We ran r2SCAN on AlIn₅Sb₆ [P31m, trigonal] and found that its lattice constant a is 7.926 Å, its lattice constant c is 7.536 Å, its density is 5.393 g/cm³ and its mean distance to the nearest neighbour is 2.768 Å.